With GGA-PBEsol, we obtain for LiVCoAl (No. 216) a volume of 11.6 Å³/atom.

Calculations on NaMgBN2 (No. 119) (-2.25% [001] uniaxial strain) with r²SCAN yield an energy relative to the unstrained cell of 1.800 meV/atom and a uniaxial stress, positive in tension of -1.660 GPa.

With r²SCAN, we obtain for Au3Ag2 (No. 12) ((001) plane strained biaxially by +1.2%) (remark: without LO-TO splitting) a top optical phonon of 144 cm-1.

With r²SCAN, we obtain for PbBiO2F (No. 11) (-0.75% [001] uniaxial strain) a lowest optical phonon at the zone centre (negative if imaginary) of 48.54 cm⁻¹, a mean electronic relative permittivity of 4.629 and a long-wavelength refractive index (mean over directions) of 2.151.

Calculations on CdGaSbSe (No. 160) with HSE yield a volume of 28.9 Å³/atom.

Calculations on ordered AlP0.6Sb0.4 (No. 160) ((10-10) plane strained biaxially by -1.5%) with PET-OMat-S (machine-learned potential) (remark: without LO-TO splitting) yield a top optical phonon of 438 cm-1.

With r²SCAN, we obtain for LuAlTa2O8 (No. 10) (at the lattice parameters of ScAlTa2O8) a mean distance to the nearest neighbour of 1.946 Å and a mean distance from the Lu site to its 6 nearest neighbours of 2.149 Å.

With r²SCAN, we obtain for ordered Cu5Sn0.5Ge0.5 (No. 12) (1.5 GPa) a longest distance from Sn to its first shell of neighbours of 2.686 Å and a change in volume of -1.014 %.

With MACE-MPA-0 (machine-learned potential), we obtain for La3BiO3 (C2/m) an energy of formation of -2.92 eV/atom.

Calculations on LaMo2Ge2C (No. 123) with HSE12s yield a calculated band gap of 0.00 eV.

Calculations on Sc2AlN3 (C2/m) with WC (remark: doubtful: the gap is so narrow that the bands may be inverted) yield a hole mass (harmonic mean over directions) of 0.408 m_e.

Calculations on TbAgTe2 (No. 113) with r²SCAN yield a calculated band gap of 0.44 eV.

With TASK, we obtain for Ba4SrAu2O8 (No. 139) a hole mass (harmonic mean over directions) of 1.895 m_e.

Calculations on CaRuO4 (No. 88) ((001) plane strained biaxially by +1%) with MACE-MPA-0 (machine-learned potential) yield an energy relative to the unstrained cell of 0.984 meV/atom and a mean in-plane stress, positive in tension of 1.139 GPa.

Calculations on Hf2Ge (No. 140) ((001) plane strained biaxially by -2%) with PET-OMat-S (machine-learned potential) yield an energy relative to the unstrained cell of 13.43 meV/atom and a mean in-plane stress, positive in tension of -5.386 GPa.

With r²SCAN, we obtain for Ga3AlN3P (No. 156) a lowest optical phonon at the zone centre (negative if imaginary) of 88.07 cm⁻¹.